Computed values

polar orthorhombic (Pca21) HfO2 with Be on 3.12% of the cation sites and compensating vacancies on 1.56% of the O sites, (001) film at -2% biaxial strain, one quasi-random Hf31BeO63 cell, uniform polarization reversal with oxygen crossing the cation planes, through Pbcm | LDA (remark: not checked against measurements) | polarization reversal barrier 142.2 meV per formula unit | energy of the switched state referenced to the as-built state, dopants staying on the same sites 9.2 meV per formula unit | Ps along c (ΔP/2) 70.3 μC cm⁻²
NiAl [Pm-3m, no. 221], Ir incorporated on the Ni sublattice (IrNi), rich limits set by the pure elements or spontaneous vacancies, ignoring other compounds | RPBE on r2SCAN geometries (remark: not checked against measurements) | heat of solution of bulk iridium at the Ni-rich limit -0.42 eV | heat of solution of bulk iridium at the Al-rich limit -1.46 eV
H* + MoH2* → H2* + MoH* on Si-terminated Mo5Si3(110) | rev-vdW-DF2 (remark: a much lower path may exist) | Mo-H bond length in the transition state (breaking bond) 2.38 Å | r‡(H–H), forming bond 0.95 Å | transition-state imaginary-mode wavenumber with immobile slab atoms, sign dropped 14 cm^-1 | net Bader charge on the adsorbate in the activated complex -0.08 e | ΔZPE‡ (forward) 0.01 eV
pristine fcc Ir, pulled normal to (112) at 0 K with the lateral lattice held and no shear, in its smallest cell, which allows no slip, tension positive | GGA-PBEsol | normal stress at 18% elongation 52.9 GPa | normal stress at 18.75% elongation 52.8 GPa | normal stress at 19.5% elongation 52.7 GPa | normal stress at 21% elongation 52.2 GPa | normal stress at 24% elongation 50.6 GPa | normal stress at 27% elongation 48.7 GPa
bare Rh(111), band of the up-and-down vibration of H bonded to three Rh (one mode per cell) at the reacting site after the step N2H4 → NHNH2* + H* (N2H4 dissociates at a bond to H), 1.0 nm² cell | r2SCAN+rVV10 (remark: not checked against measurements; the product may have lower forms) | out-of-plane IR intensity per cell 0.3 km/mol
amorphous 3:2:1 indium-gallium-zinc oxide, Zn atom (bonded to 4 O at 1.95 to 2.13 Å), defect-free, quenched sample 8 | HSE06 on r2SCAN geometries (remark: such values missed their lab check; a learned potential made the glass) | ⁶⁷Zn quadrupolar coupling constant C_Q 27.6 MHz
(CH3)3CNH2* → (CH3)3CNH* + H* on Mo(110) precovered with 3.6 N(CH3)2/nm², 1.12 nm² cell | harmonic transition-state theory on r2SCAN+rVV10//rev-vdW-DF2 (remark: the same calculation in rev-vdW-DF2 missed its lab check on clean surfaces' barriers; the layer rearranges into a higher form than its reference, and a lower one may exist; may be too fast, as any rise to the separated fragments isn't counted) | log10 of the forward rate coefficient in s⁻¹ at 200 °C 6.6 | log10 of the forward rate coefficient in s⁻¹ at 300 °C 7.7 | log10 of the forward rate coefficient in s⁻¹ at 400 °C 8.5 | decadic logarithm of the reactive sticking coefficient at 300 °C in the absence of blocking by the layer -7.9
amorphous In-Ga-O with In:Ga = 3:1, O atom (bonded to 3 In; 2.65 Å from the defect) at an O vacancy (charge +2; the missing O was bonded to 4 In; nearest metals In at 2.1 Å, In at 2.2 Å, In at 2.4 Å, In at 2.6 Å and In at 3.5 Å) | LAK on r2SCAN geometries (remark: such values missed their lab check; a learned potential made the glass; the structure isn't a minimum in HSE06) | ¹⁷O QCC (C_Q) 4.14 MHz
bare W(110), Zr atom (bonded to 4 N) of intact adsorbed Zr(NMe2)4, coverage 0.88 per nm² | PBEsol ΔSCF on r2SCAN+rVV10 geometries (remark: its lab check passed, but had no case like this; its calibration, in a metal, may not carry over; at best metastable, as a reacted form is lower; less sure for a transition metal in a compound) | Zr 3d5/2 BE (vs. EF, one-point calibration to experiment) 179.59 eV
amorphous Ga-Zn oxide (Ga:Zn = 5:1), Zn atom (bonded to 5 O; 3.86 Å from the defect) at an O vacancy (charge +2; the missing O was bonded to 3 Ga; nearest metals Ga at 2.0 Å, Ga at 2.2 Å, Ga at 2.2 Å, Ga at 3.1 Å and Ga at 3.6 Å) | LAK on r2SCAN geometries (remark: such values missed their lab check; a learned potential made the glass) | ⁶⁷Zn quadrupolar coupling constant C_Q -11.9 MHz
SiO2(101) (α-cristobalite, 4.9 single silanols/nm²), band of the O-H stretch of OH bonded to Si (one mode per cell) at the reacting site before the step Ta-O-H* + HfCl4 → Ta-O-HfCl3* + HCl (earlier: TaCl5 binds at O-H and loses Cl as HCl, then H2O replaces the grafted group's Cl with OH, releasing HCl (four times)), 1.6 nm² cell | r2SCAN+rVV10 (remark: such values missed their lab check in r2SCAN+rVV10) | ν̃_harm 3775 cm^-1 | anharmonic wavenumber ν̃_anh (Morse approximation) 3586 cm^-1 | harmonic vibrational frequency upon H-to-D isotopic substitution 2749 cm^-1
h-BN [P63/mmc], N on B's site, at the measured lattice, charge +1, spin 1/2, about D3h symmetry, nucleus: B with 3 N at 1.45 Å, 3.63 Å from the atom with the most spin, mean of 6 alike | r2SCAN on HSE06 geometries (remark: in a test radical the isotropic part was over 25% off the all-electron value) | isotropic component of the boron-11 hyperfine interaction 0.05 MHz | axial part b of the boron-11 hyperfine tensor (where A∥ = a + 2b) 0.40 MHz
hydroxylated m-HfO2(-111) (2.3 terminal OH nm⁻², 2.3 bridging OH nm⁻²), reaction O-SiH2(NEt2)* + H2O → O-SiH2(OH)* + HNEt2 (co-reactant's ligand exchange; following O-H* + SiH2(NEt2)2 → O-SiH2(NEt2)* + HNEt2; the grafted Si is bonded to one O of the surface), 1.31 nm² cell | transition-state theory on RPBE//r2SCAN+rVV10 (remark: r2SCAN+rVV10 missed its lab check on barriers; a higher saddle may lie on the way; the barrier may be largely the molecule's release from another site; this method's largest rise lies between other states) | base-10 logarithm of the per-site rate (s⁻¹, per free site) of barrier crossing from the gas at 1 Torr and 300 °C 2.8 | base-10 logarithm of the per-site rate (s⁻¹, per free site) of barrier crossing from the gas at 1 Torr and 400 °C 2.7 | log₁₀ of the first-order rate constant for reaction from the adsorbed state, in s⁻¹, at 100 °C 9.8 | log₁₀ of the first-order rate constant for reaction from the adsorbed state, in s⁻¹, at 200 °C 10.5 | log₁₀ of the first-order rate constant for reaction from the adsorbed state, in s⁻¹, at 300 °C 11.0 | log₁₀ of the first-order rate constant for reaction from the adsorbed state, in s⁻¹, at 400 °C 11.4
Al3Zr [I4/mmm, no. 139], free-standing 2.8 nm thick (001) film, D023 structure, 19 atomic layers, both faces Al-terminated and cut 2.14 Å above the next Al/Zr layer, 300 K, current along [110] | RPBE on rescaled r2SCAN geometries (remark: not checked against measurements) | Sharvin conductance per width GSh/W at a Fermi-level offset of -0.2 eV 14.6 G₀/nm | Sharvin conductance per width GSh/W at a Fermi-level offset of -0.1 eV 15.6 G₀/nm | Sharvin conductance per width GSh/W at a Fermi-level offset of +0.1 eV 17.4 G₀/nm | Sharvin conductance per width GSh/W at a Fermi-level offset of +0.2 eV 18.4 G₀/nm
amorphous In-Ga-Zn oxide (In:Ga:Zn = 2:1:2), In atom (bonded to 5 O at 2.05 to 2.29 Å), defect-free, quenched sample 5 | r²SCAN (remark: such values missed their lab check, which had only other elements; a learned potential made the glass) | ¹¹⁵In NQCC (C_Q) 225 MHz | ηQ 0.17
bare C54-TiSi2(001), F atom (bonded to Ti of the surface) of reacted CF (split into C (on Si and Ti) and F (on Ti)), coverage 0.64 per nm² | r2SCAN ΔSCF on r2SCAN+rVV10 geometries (remark: its lab check passed, but had no case like this; the thin slab distorts; the surface is metastable, as it has a lower form; other products may be lower) | F 1s BE (vs. EF, one-point calibration to experiment) 683.74 eV